crystal; space group; case; functional; remark; result
wurtzite AlN with Ca on 12.5% of the cation sites and Ge on 12.5% of the cation sites; -; stress-free, one quasi-random Al36Ca6Ge6N48 cell, uniform polarization reversal through the layered hexagonal structure; r2SCAN+rVV10; -; "average relative displacement of anions and cations on polarization reversal 1.195 Å; average dynamical charge per anion along the switching path -3.00 e"
clean Ge(001) 2×1; -; "reaction PH3(g) → PH2* + H* (dissociative adsorption; PH2 goes to the Ge atom and H to the Sn atom) at neighbouring atoms of two dimers in one row (bare Ge and bare Sn), 2.56 nm² surface cell"; transition-state theory on r2SCAN+rVV10; this method missed its lab check on barriers; "log10 of the gas-surface reaction rate in s⁻¹ per free site at a reactant gas pressure of 1 Torr and 300 °C 3.8; log10 of the gas-surface reaction rate in s⁻¹ per free site at a reactant gas pressure of 1 Torr and 400 °C 3.6; log10 of the gas-surface reaction rate in s⁻¹ per free site at a reactant gas pressure of 1 Torr and 500 °C 3.4; log10(k/s⁻¹) from the adsorbed state at 300 °C 6.0; log10(k/s⁻¹) from the adsorbed state at 400 °C 6.9; log10(k/s⁻¹) from the adsorbed state at 500 °C 7.6"
adsorbed CH₃NH₂ on silicon-terminated MoSi₂(101̄1) (hexagonal polymorph); -; -; RPBE//rev-vdW-DF2; the same calculation in rev-vdW-DF2 missed its lab check on binding energies; "free energy of adsorption with harmonic vibrational contributions at 200 °C and 10 Pa 0.67 eV; free energy of adsorption with harmonic vibrational contributions at 300 °C and 10 Pa 0.92 eV; free energy of adsorption with harmonic vibrational contributions at 400 °C and 10 Pa 1.17 eV"
CoSi₂; Fm3̄m; diffusion of interstitial germanium; PBEsol on r2SCAN geometries; "not checked against measurements; a lower, disordered structure isn't counted"; "3D migration barrier 2.84 eV; E_sol of Ge at the highest saddle point (μ_Ge = E_bulk) 4.64 eV"